First-principles data

I substituting for Se in Zr3S5Se (P1) (1 in 4) was studied in DFT-LDA, where its calculated widest DOS gap near the Fermi level E_F equals 0.788 eV and its calculated HOMO-LUMO energy gap ΔE_HL equals 0.000 eV.

The (100) surface of RuAl2 (Fddd) (3.5 Å film) was studied in r2SCAN meta-GGA, where its work function φ equals 3.8 eV.

Within WC, W substituting for Ti in perovskite YTiO3 (Pnma) (1 in 8) (remark: doubtful: differences from other cells or methods may come from unequal k-meshes, smearings or other settings) is found to have a maximum local spin moment of 1.128 Bohr magnetons.

A sheet of NiSe2 was studied in HSE06 hybrid DFT, where its lattice constant a equals 3.475 Å and its z_max − z_min of the atomic positions equals 2.496 Å.

The (110) surface of Ti5Mn4Cu (P4/mmm) (6.3 Å film) was studied in DFT (PBEsol) (remark: doubtful), where its DOS near E_F (about ±0.2 eV) equals 1.161 states/eV per atom, its DOS spin polarization near E_F equals -33.38 % and its maximum local spin moment equals 2.194 Bohr magnetons.

A neutral Al-on-Ag antisite in Ni3AgAl4 (P4/mmm) (32-atom cell) was studied in BEEF-vdW, where its DOS near E_F (about ±0.4 eV) equals 0.318 states/eV per atom.

Within HSE06 hybrid DFT, AgAlSiO4 (I-4) is found to have a calculated widest DOS gap near the Fermi level E_F of 4.060 eV and a calculated HOMO-LUMO energy gap ΔE_HL of 4.060 eV.

A neutral niobium-on-tantalum antisite in TaNb7N4 (P3m1) (48-atom cell) was studied in HSE06 hybrid DFT, where its DOS near E_F (about ±0.4 eV) equals 0.342 states/eV per atom.